| Compound | Space group | System | Functional | Ionisation energy [eV] | expt. |
|---|---|---|---|---|---|
| zinc-blende InP | F-43m | (110) surface, 6.3 Å film | PBE0@PBE | 5.95 | ionisation energy = 5.68 eV (single crystal, (110) face, photoelectric threshold) |
| pseudobrookite magnesium dititanate (001) surface | - | film 5.0 angstroms in thickness | WC | 5.80 | - |